Within r²SCAN, a neutral Te-site vacancy (V_{Te}) (4-fold site) in NiAuTe4 (P2/m) (24-atom supercell) is found to have a mean density of states in a window of roughly ±0.4 eV centred on EF of 0.486 states/eV per atom.
The (11-20) surface of La2RuSi (R3m) (8.4 Å film) was studied in optB88-vdW (remark: doubtful: it includes the strain energy of another functional's geometry), where its E_surf equals 1.03 J m-2.
a (11-20)-oriented ZnInAsSe surface (R3m) (12.5-Å-thick slab) was studied in HSE06, where its calculated direct band gap equals 1.738 eV.
A sheet of Sn4PtS3Se7 (Cm) (1-layer-thick film) was studied in HISS (remark: doubtful), where its ionisation energy equals 6.85 eV.
Within HSE06, Ti substituting for Sc in Y4ScAs5 (I4/m) (1 in 4) is found to have a ΔE_sub of 1.74 eV.
Rb2VF2Br4 (I4/mmm) was studied in PBEsol+SOC, where its magnetic moment per atom equals 0.11 μB/atom.
A neutral Ge-site vacancy (V_{Ge}) (site 1 of 3) in Sn2Ge3SSe4 (Cm) (supercell size: 30 atoms, reference: pure elements) was studied in r²SCAN (remark: doubtful: it relaxed to a cell whose proportions differ from the given one's by over 8%), where its E_f equals 0.20 eV.
Within PET-MAD-S 1.6 (machine-learned potential), the (010) surface of InBNP (Cm) (7.5 Å film) (remark: doubtful: the cells may differ in a second way, such as a distortion that only some of them made, so their differences needn't come from the stated change) is found to have an E_surf of -0.11 J m-2.
Within HISS, TiV5Mo2 (I4/mmm) is found to have a mean density of states in a window of roughly ±0.4 eV centred on EF of 0.982 states/eV per atom.
Within r²SCAN, Ca4MnHgO6 (C2/m) is found to have a ρ of 5.314 g/cc, an avg. NN distance rNN of 2.300 angstrom, a lattice parameter a of 5.831 angstrom, a cell parameter along the b axis of 9.992 angstrom, a cell parameter along the c axis of 5.825 angstrom and an interaxial angle β in the conventional cell of 109.5 °.
Within BEEF-vdW, a neutral Li-on-Ba antisite (site 1 of 2) in LiBa3Nb2O9 (P-3m1) (45-atom cell, from the pure elements) (remark: doubtful: it includes the strain energy of another functional's geometry) is found to have an E_f of 4.80 eV.
The (010) surface of Mg5Rh6Sn (Cmmm) (6.6 Å film) was studied in vdW-DF-cx, where its calculated bandgap equals 0.00 eV.